At the ωB97M-V/SMD//B3LYP-D4 level, the first transition state in the aqueous cleavage of the Si-N bond of Si(NH2)2(OH)-NH2 (a cluster model of silicon nitride) by F⁻ with NH4⁺ (3 further explicit waters, etchant at 1 mol/L, its parts already together, associative path; at this point: Si-F forms) shows a Wiberg index of the scissile Si–N bond to the leaving group of 0.50, an IAO atomic charge at the Si centre of 1.80 e, a charge of the departing N atom in the intrinsic atomic orbital basis of -0.78 e and a Si-F Wiberg bond order (forming bond) of 0.16.